DFT results

Y2MgSe4 spinel by DD-r²SCANH with spin-orbit coupling => excess of the least direct gap over the band gap by DD-r2SCANH 0.00 eV
Tl2HgO2 in Pnnm, #58 by rev-vdW-DF2 => energy of formation -0.56 eV per atom
Ba2MnIF5 in Immm, #71 by r²SCAN => largest atomic moment 4.24 μB, magnetisation 0.00 T, lead of parallel spins over the best other order -12.1 meV per magnetic atom
HgGa2Se4 in I-42m, #121 by HSEsol => theoretical least direct gap 1.60 eV, density 6.24 g/cm³, energy above competing phases 13 meV/atom [experiment: HgGa2Se4 (tetragonal, I-4): density 6.185 g/cm³ (X-ray density); HgGa2Se4 (thiogallate, I-4): smallest direct gap 1.95 eV (300 K, optical)]
L10-ordered MnGa by r²SCAN => shear modulus 69 GPa, Young's modulus 168 GPa
Ti4Re3Cu in P4/mmm, #123 by r²SCAN => shear modulus 66 GPa, Young's modulus 179 GPa
ZnMnRhO4 in Imma, #74 by r²SCAN => density 6.30 g/cm³, energy above competing phases 20 meV/atom, cohesive energy 4.63 eV/atom
La2WMoN6 in R3, #146 by r²SCAN+rVV10 => density 8.25 g/cm³, energy above competing phases 3 meV/atom, cohesive energy 6.39 eV/atom
Li2Pt3O7 in C2/m, #12 by r²SCAN => density 8.81 g/cm³, cohesive energy 4.34 eV/atom
Ag2GeS3 in Cmc21, #36 by DD-RSH-CAM with spin-orbit coupling => theoretical excess of the least direct gap over the band gap by DD-RSH-CAM 0.17 eV
elpasolite Cs2NaYF6 in Fm-3m, #225 by r²SCAN0 => energy of formation -3.67 eV per atom
KLi2MnF6 in P-1, #2 by r²SCAN+U => energy of formation -2.98 eV per atom